First-principles data

Compound & Symmetry & System & Functional & Remark & Mean electron mass [electron masses] \\
\hline
Cd₈S₄Se₃Te & P3m1 & - & PBE & - & 0.08 \\
Si3Ge3N8 & C2 & - & PBE+D2 & - & 0.37 \\
Ba₄BrClF₄I₂ & I4mm & - & r2SCAN & - & 0.52 \\
Na2S3 & Cmc21 & - & PBEsol & doubtful & 0.52 \\
K₃NaNb₂O₁₂Ta₂ & P4̄m2 & - & LAK & doubtful & 0.46 \\
ILaO & P4/nmm & - & PBE+D3(BJ) & - & 0.77 \\
ordered InSe₀.₇₅S₀.₂₅ & Cm & sheet, number of layers: 2 & PBE+D3(BJ) & - & 0.17 \\
CdMgTe₃Zn & Imm2 & - & PBE & - & 0.11 \\
AlAs₃GaIn & Imm2 & - & PBE & - & 0.04 \\
AlAs₃Ga₂In₃P₃ & Cm & - & PBEsol & doubtful: the gap is so narrow that the bands may be inverted & 0.04 \\
GaLuO₃ & Cm & - & PBEsol & - & 0.30 \\
Y3AlF12 & Im-3m & - & PBEsol & - & 0.62 \\
HfO₈PbSiZr & I4̄m2 & - & mBJ & - & 1.07 \\
Cd₃MgS₄Se₂Zn₂ & P3m1 & - & PBE & - & 0.14 \\
Al₃N₅ScY & Cm & - & PBEsol & - & 0.42 \\
MoSe₃TeW & C2/m & - & r2SCAN+D3(BJ) & - & 0.56 \\